First-principles data

DFT (LDA) run on YScPd4Sn2(11-20) surface (space group R-3m), 11.6 Å slab finished: density of states within about 0.2 eV of the Fermi energy = 0.489 states/eV per atom
rev-vdW-DF2 run on MgTaRh2(100) surface (space group I4/mmm), 6.3 Å slab finished: density of states within about 0.2 eV of the Fermi energy = 0.940 states/eV per atom
r2SCAN+D3(BJ) run on Hf4ZrSTe9 (space group Cm), free-standing 2D crystal, 2-layer stack finished: density of states within about 0.2 eV of the Fermi energy = 0.149 states/eV per atom
DFT-r2SCAN run on Y5PtS4 (space group I4/mmm), (100) surface, 5.9 Å film finished: density of states within about 0.2 eV of the Fermi energy = 0.637 states/eV per atom
DFT-HSE06 run on VMo4(100) surface (space group C2/m), 18.9 Å slab finished: density of states within about 0.2 eV of the Fermi energy = 0.478 states/eV per atom
DFT-PBEsol run on Ta3V2C5(100) surface (space group C2/m), 13.3 Å slab finished: density of states within about 0.2 eV of the Fermi energy = 0.394 states/eV per atom
DFT-r2SCAN run on Zr3O(11-20) surface (space group P6322), 14.0 Å slab finished: density of states within about 0.2 eV of the Fermi energy = 0.751 states/eV per atom
SCAN+rVV10 run on TiNbMoCo (space group Imm2) finished: density of states within about 0.2 eV of the Fermi energy = 1.061 states/eV per atom, Fermi velocity averaged over the Fermi surface = 3.005 10⁵ m/s
DFT-r2SCAN run on B19 TiPd (space group Pmma), (100) surface, 11.3 Å film finished: density of states within about 0.2 eV of the Fermi energy = 1.251 states/eV per atom
GAM run on La2Pd6B(0001) surface (space group P-3m1), 5.3 Å slab finished: density of states within about 0.2 eV of the Fermi energy = 0.453 states/eV per atom
DFT-r2SCAN run on NbZnGa(100) surface (space group P4/nmm), 3.7 Å slab (remark: doubtful) finished: density of states within about 0.2 eV of the Fermi energy = 0.643 states/eV per atom
DFT-PBEsol run on SrRu2Ge2(001) surface (space group Fddd), 9.7 Å slab finished: density of states within about 0.2 eV of the Fermi energy = 0.542 states/eV per atom